First-principles data

Q: What does r2SCAN+rVV10 give for monoclinic Hf0.5Zr0.5O2, space group P21/c, with Ca on 3.12% and W on 3.12% of cation sites (no applied stress, one SQS realization with cell contents Hf15Zr15CaWO64)?
A: The mean Born effective charge of Ca is 2.54 e, the mean Born effective charge of Hf is 5.20 e, the mean Born effective charge of Zr is 5.26 e, the mean Born effective charge of W is 6.76 e and the mean Born effective charge of O is -2.60 e.